First-principles data

r2SCAN predicts that Hf<sub>7</sub>ZrN<sub>6</sub> (space group No. 6) has a length of lattice vector a of 5.503 Å, a b of 3.210 Å and a c-axis lattice parameter of 10.55 Å.

r2SCAN predicts that ScGaO<sub>3</sub> (space group No. 185) has a conduction-band effective mass of 0.44 m_e.

LDA predicts that a neutral H-site vacancy (V<sub>H</sub>) in SrNiH<sub>6</sub> (space group No. 166) (32-atom supercell) (remark: doubtful) has a net magnetic moment of the simulation cell (spin only) of 0.333 μB and a largest atomic spin magnetic moment of 0.134 μB.

LDA predicts that the Ti<sub>2</sub>NbZn<sub>3</sub> (110) surface (space group No. 123) (film thickness 7.9 Å) has an electronic density of states near the Fermi level (within about 0.2 eV) of 1.150 states/eV per atom.

PBEsol gives a neutral W vacancy (site 3 of 8) in W11Mo5 (space group Pm) (32-atom cell) an electronic density of states near the Fermi level (within about 0.4 eV) of 0.514 states/eV per atom.

HSEsol gives neutral antisite Br on the As sublattice in Zn3AsBr2I (space group Pm) (supercell of 28 atoms) a computed largest spacing between adjacent energy levels near the Fermi level of 1.516 eV and a computed ε(lowest unoccupied) − ε(highest occupied) of 1.516 eV.

PBEsol gives a neutral Rh-site vacancy (V<sub>Rh</sub>) in Ca<sub>6</sub>RhPt (space group No. 163) (32 atoms per supercell, pure elements as reference) an E<sub>f</sub> of 0.80 eV.

LDA gives the CrRu<sub>2</sub> (100) surface (space group No. 12) (film thickness 18.5 Å) a work function Φ of 4.79 eV.

vdW-DF2 gives CdCN2 (space group R-3m) a computed largest spacing between adjacent energy levels near the Fermi level of 2.366 eV and a computed ε(lowest unoccupied) − ε(highest occupied) of 2.366 eV.

r²SCAN+rVV10 gives Co substituting for Pd (next to 8 Pd and 4 Sc) in ScHfPd6 (space group P4/mmm) (1 in 24) (remark: doubtful) an electronic density of states near the Fermi level (within about 0.4 eV) of 0.217 states/eV per atom.

PBEsol predicts that Co-site Fe (Fe<sub>Co</sub>) (site 1 of 2) in Y<sub>5</sub>Co<sub>2</sub>Si (space group No. 69) (sublattice concentration 1/8) has a ΔE<sub>sub</sub> of 0.45 eV.

PET-OMAD-S+D3(BJ) (machine-learned potential) predicts that PdLi2I6 (space group No. 162) has an E<sub>form</sub> of -0.94 eV/atom.

HSE06 gives lutetium stannate (space group No. 227) a computed band gap of 4.38 eV.

HSE06 predicts that Ta-site Ge (Ge<sub>Ta</sub>) in Ta<sub>2</sub>Co (space group No. 140) (sublattice concentration 1/16) has a ΔE<sub>sub</sub> of 0.35 eV.

HSE06 predicts that Mg<sub>14</sub>CuBi (space group No. 187) has an electronic density of states near the Fermi level (within about 0.4 eV) of 0.367 states/eV per atom.

vdW-DF3-opt1 predicts that the Ti<sub>4</sub>In<sub>3</sub> (10-11) surface (space group No. 176) (film thickness 7.8 Å) has an electronic density of states near the Fermi level (within about 0.2 eV) of 1.275 states/eV per atom.

HSE06 gives the Cd<sub>3</sub>S<sub>2</sub>Se (010) surface (space group No. 43) (film thickness 18.8 Å) an ionization energy of 6.48 eV.

HSEsol predicts that a neutral Co-site vacancy (V<sub>Co</sub>) (site 1 of 13) in Co<sub>13</sub>Pd (space group No. 8) (42-atom supercell) (remark: doubtful: the run may have ended in a false, metastable or unconverged electronic or spin state) has an electronic density of states near the Fermi level (within about 0.4 eV) of 0.327 states/eV per atom, a spin polarization near E<sub>F</sub> of -43.63 %, a net magnetic moment of the simulation cell (spin only) of 74.25 μB and a largest atomic spin magnetic moment of 2.158 μB.

HSE06 gives the K<sub>3</sub>Sb<sub>2</sub> (110) surface (space group No. 15) (film thickness 6.4 Å) an ionization energy of 1.83 eV.

PBEsol predicts that a neutral Ru-on-Zr antisite defect (Ru<sub>Zr</sub>) in Zr<sub>4</sub>Ru (space group No. 87) (25-atom cell, Ru-rich growth conditions) has an E<sub>f</sub> of -0.10 eV.

HSE06 gives Rb<sub>4</sub>Al<sub>3</sub>InBi<sub>4</sub>H<sub>4</sub> (space group No. 156) a mixing enthalpy with respect to P3m1 RbInBiH and P3m1 RbAlBiH of 1.141 meV per atom.

PBEsol predicts that the Pb<sub>4</sub>SnS<sub>5</sub> (100) surface (space group No. 87) (film thickness 4.6 Å) has a surface energy of 0.44 J m⁻².

rev-vdW-DF2 predicts that Ta-site Zr (Zr<sub>Ta</sub>) (next to 4 Mo and 10 Ta) in Ta<sub>5</sub>Mo<sub>2</sub> (space group No. 166) (20% Zr doping) has an electronic density of states near the Fermi level (within about 0.4 eV) of 1.036 states/eV per atom.

rMS-RPBEl predicts that the TaWMo<sub>2</sub> (010) surface (space group No. 71) (film thickness 9.0 Å) (remark: doubtful: it includes the strain energy of another functional's geometry) has a surface energy of 3.03 J m⁻².

rVV10 gives Ti<sub>3</sub>MoS<sub>4</sub>Se<sub>2</sub>Te<sub>2</sub> (space group No. 8) an E<sub>form</sub> of -0.90 eV/atom.

r2SCAN gives the CaMg<sub>4</sub>Ag<sub>2</sub> (001) surface (space group No. 136) (film thickness 6.8 Å) a work function Φ of 3.48 eV.

r2SCAN predicts that the Hf<sub>2</sub>VZn (110) surface (space group No. 123) (film thickness 16.2 Å) (remark: doubtful) has a surface energy of 1.31 J m⁻².

HSE06 predicts that La<sub>8</sub>Sb<sub>2</sub>Te<sub>4</sub>SeS (space group No. 12) has a computed band gap of 0.00 eV.

optB88-vdW gives the (100) surface of BaZrIr (space group P4/nmm) (14.0 Å film) an electronic density of states near the Fermi level (within about 0.2 eV) of 1.073 states/eV per atom.

PBEsol predicts that PtNi<sub>6</sub> (space group No. 166) has a computed band gap of 0.00 eV.

r²SCAN+rVV10 predicts that the Fe<sub>2</sub>Ir (001) surface (space group No. 12) (film thickness 5.8 Å) has a net magnetic moment μ of 2.41 μ_B/atom.

PBEsol gives O-site H (H<sub>O</sub>) (4-fold site) in ferroelectric orthorhombic hafnium oxide (12.5% H doping) a computed largest spacing between adjacent energy levels near the Fermi level of 2.997 eV and a computed ε(lowest unoccupied) − ε(highest occupied) of 0.000 eV. In the lab, undoped HfO2 (phase not stated) shows a band gap of 5.6 eV.